Computed values

tetragonal GdBiZr6O16 in No. 119 | HSE06 | calculated Eg 2.95 eV
orthorhombic Ti3BN in No. 63 | PBEsol | mass density 4.96 g/cm^3 | decomposition energy (negative if stable) 70 meV per atom | total density of states (TDOS) at EF 0.75 per eV per atom
orthorhombic Mg3Pt5B(010) surface in No. 26 | r2SCAN | surface formation energy 1.55 J m-2
orthorhombic Ba3Cu2O5 in No. 71 | r2SCAN | net magnetic moment μ 0.00 μB per atom
KAcMnWO6 in Pc | HSE06 | calculated direct gap Eg^dir 3.27 eV | mass density 7.54 g/cm^3 | decomposition energy (negative if stable) 35 meV per atom
hexagonal NaGeSi2As3 in No. 176 | r²SCAN+rVV10 | mass density 3.22 g/cm^3 | decomposition energy (negative if stable) 29 meV per atom | cohesive energy 3.64 eV/atom
BaBAsO5 in P3221 | a fit to the RPA's screening (on r²SCAN's bands) | inverse screening length μ 1.39 Å⁻¹
B-tantalum(V) oxide | r2SCAN | K0 139 GPa
FeAsO3 in C2/m | r²SCAN+U | mass density 3.31 g/cm^3 | decomposition energy (negative if stable) 70 meV per atom
monoclinic Ag6As4O13F in No. 8 | r2SCAN | K0 40 GPa
tetragonal BeSnP2(110) surface in No. 122, sites: 1 | the study of adsorption in the RPA (on RPBE's orbitals and r²SCAN+rVV10's structures) | E_ads^RPA(CO) -0.21 eV
nordenskiöldine (CaSn(BO3)2) | r2SCAN | energy gain on self-trapping of an excess electron 0.70 eV | electron polaron level below the CBM 2.39 eV | Sn-centered electron polaron level depth 2.39 eV
Gd3Ir2Te in Pmn21 | r²SCAN+rVV10 | K0 91 GPa
WC-type zirconium monotelluride | r2SCAN | net magnetic moment μ 0.00 μB per atom
Ga2Ge2O7 in P21/c, carriers: electrons | HSE06 | minimum vertical separation between the two lowest conduction bands near the CBM (HSE06, up to 5 eV) 2.22 eV
hexagonal W2OsN(10-10) surface in No. 194 | r2SCAN | surface formation energy 2.97 J m-2